When BaPdN (space group P4_2/mmc, tetragonal) is calculated with rev-vdW-DF2, the density of states within about 0.4 eV of the Fermi level is 0.427 states/eV per atom.
When Sc6Al2CN (space group I4/mmm) is calculated with DFT (r2SCAN), the density of states within about 0.4 eV of the Fermi level is 0.335 states/eV per atom.
When the Pd_Mn defect in AlB2-type manganese diboride (1-in-8 replacement) is calculated with hybrid DFT (HSE06) (remark: not the ground state), the density of states within about 0.4 eV of the Fermi level is 0.314 states/eV per atom, the spin polarisation near the Fermi level is 37.57 %, the net spin moment of the cell is 25.63 μB and the largest spin moment on one atom is 3.829 μB.
When the neutral C_i defect in MgAg3Ga3 (space group R-3, rhombohedral) (supercell of 28 atoms) is calculated with hybrid DFT (HSE06), the density of states within about 0.4 eV of the Fermi level is 0.258 states/eV per atom.
We ran rVV10 on the Cr_V defect in VPt2S6 (space group P-3m1, trigonal) (1-in-4 replacement) and found that its density of states within about 0.4 eV of the Fermi level is 0.344 states/eV per atom, its spin polarisation near the Fermi level is 66.67 %, its net spin moment of the cell is 5.569 μB and its largest spin moment on one atom is 2.638 μB.
We ran r2SCAN+SOC on the neutral V_La defect in La2AgCu4Ge3 (space group P-4m2, tetragonal) (supercell of 30 atoms) and found that its density of states within about 0.4 eV of the Fermi level is 0.383 states/eV per atom.
We ran r2SCAN+D3(BJ) on the Au_Zn defect in V2Ir3Zn (space group P4/mmm, tetragonal) (1-in-4 replacement) and found that its density of states within about 0.4 eV of the Fermi level is 0.836 states/eV per atom.
When a neutral O interstitial in TlCoCl3 (space group P63/mmc) (30-atom cell) is calculated with DFT (PBEsol), the density of states within about 0.4 eV of the Fermi level is 0.635 states/eV per atom, the spin polarisation near the Fermi level is -64.86 %, the net spin moment of the cell is 17.99 μB and the largest spin moment on one atom is 2.416 μB.
We ran hybrid DFT (HSE06) on the N_B defect in hexagonal vanadium diboride (1-in-16 replacement) and found that its density of states within about 0.4 eV of the Fermi level is 0.363 states/eV per atom.
When vanadium on the Mn site (5-fold site) in η-manganese(II) nitride (16.7% V-doped) is calculated with DFT (LDA) (remark: not the ground state), the density of states within about 0.4 eV of the Fermi level is 0.913 states/eV per atom, the spin polarisation near the Fermi level is -14.36 %, the net spin moment of the cell is 12.97 μB and the largest spin moment on one atom is 2.743 μB.
When Sn substituting for Si (site 1 of 2) in Hf2NiSi3 (space group Fmmm) (1 in 18) is calculated with N12, the density of states within about 0.4 eV of the Fermi level is 0.280 states/eV per atom.
When the neutral Y_i defect in Y8Ge3PS4 (space group R-3m, rhombohedral) (supercell of 32 atoms) is calculated with TM, the density of states within about 0.4 eV of the Fermi level is 0.275 states/eV per atom.
We ran hybrid DFT (HSE06) on Nb4Co3 (space group P6/mmm, hexagonal) and found that its density of states within about 0.4 eV of the Fermi level is 0.617 states/eV per atom.
When the neutral Co_Se defect in CoSeBr (space group Pmmn, orthorhombic) (supercell of 24 atoms) is calculated with rVV10, the density of states within about 0.4 eV of the Fermi level is 0.600 states/eV per atom, the spin polarisation near the Fermi level is -11.91 %, the net spin moment of the cell is 2.441 μB and the largest spin moment on one atom is 1.637 μB.
We ran DFT (PBEsol) on SrNi4O8 (space group R-3m, rhombohedral) and found that its density of states within about 0.4 eV of the Fermi level is 0.648 states/eV per atom, its spin polarisation near the Fermi level is 45.24 % and its largest spin moment on one atom is 0.994 μB.
When the Pb_Pt defect (next to 4 Co, 4 Ni and 4 Pt) in CoPt2Ni2 (space group I4mm, tetragonal) (1-in-10 replacement) is calculated with DFT (PBEsol), the density of states within about 0.4 eV of the Fermi level is 1.325 states/eV per atom, the spin polarisation near the Fermi level is -44.39 %, the net spin moment of the cell is 16.8 μB and the largest spin moment on one atom is 1.843 μB.
When the As_Cu defect in Cu3Au-type PdCu3 (16.7% As-doped) is calculated with rVV10, the density of states within about 0.4 eV of the Fermi level is 0.394 states/eV per atom.
When the Au_Pd defect (site 3 of 3) in Pt3Pd5 (space group R-3m, rhombohedral) (1-in-20 replacement) is calculated with DFT (PBEsol), the density of states within about 0.4 eV of the Fermi level is 1.592 states/eV per atom.
When Os substituting for Fe (6-fold site) in Fe3O4 (space group I41/amd) (1 in 12) is calculated with DFT (LDA), the density of states within about 0.4 eV of the Fermi level is 1.176 states/eV per atom, the spin polarisation near the Fermi level is -34.37 %, the net spin moment of the cell is 36.75 μB and the largest spin moment on one atom is 3.398 μB.
When TaZn2 (space group P6_3/mmc, hexagonal) is calculated with DFT (PBEsol), the density of states within about 0.4 eV of the Fermi level is 0.611 states/eV per atom.
When As substituting for Se in CuIn2S2Se2 (space group C2) (1 in 10) is calculated with N12, the density of states within about 0.4 eV of the Fermi level is 0.547 states/eV per atom.
When YPdZnGe2 (space group I-4m2) is calculated with DFT (r2SCAN), the density of states within about 0.4 eV of the Fermi level is 0.207 states/eV per atom.
We ran DFT (PBEsol) on the Cd_Al defect in MgPt9Al2 (space group P4/mmm, tetragonal) (1-in-8 replacement) and found that its density of states within about 0.4 eV of the Fermi level is 0.653 states/eV per atom.
We ran hybrid DFT (HSE06) on the neutral Pt_Co defect (site 3 of 5) in Co5Pt7 (space group Cm, monoclinic) (supercell of 36 atoms) (remark: doubtful: the cells may be in different spin or electronic states, so their differences needn't come from the stated change) and found that its density of states within about 0.4 eV of the Fermi level is 0.364 states/eV per atom, its spin polarisation near the Fermi level is -13.46 %, its net spin moment of the cell is 36.84 μB and its largest spin moment on one atom is 2.428 μB.